Q: What does PBEsol on HSE06 geometries give for Ga on Al's site next to Y on Al's site in wurtzite AlN (P63mc) (charge +1, spin 1/2, about C1 symmetry, nucleus: N with 3 Al at 1.88 to 1.90 Å and 1 Ga at 1.90 Å, 2.85 Å from the atom with the most spin)?
A: The ¹⁴N isotropic hyperfine coupling constant is 1.13 MHz, the ¹⁴N anisotropic hyperfine constant b (A∥ = a + 2b) is 3.73 MHz, the ¹⁴N nuclear quadrupole coupling constant is 1.48 MHz and the Voronoi spin population of the atom is 0.071 electrons.

Task: estimate the PBEsol on HSE06 geometries result for H in an interstitial position adjacent to a substitutional Mn impurity at the Ga site (H(i)–Mn(Ga)) in gallium mononitride (GaN) (charge 0, spin 5/2, about C3v symmetry, nucleus: N with 1 H at 1.01 Å and 3 Ga at 1.95 Å, 2.92 Å from the atom with the most spin).
Answer: ¹⁴N isotropic hyperfine coupling constant 2.95 MHz, ¹⁴N anisotropic hyperfine constant b (A∥ = a + 2b) 0.79 MHz, ¹⁴N nuclear quadrupole coupling constant 1.36 MHz and Voronoi spin population of the atom 0.052 electrons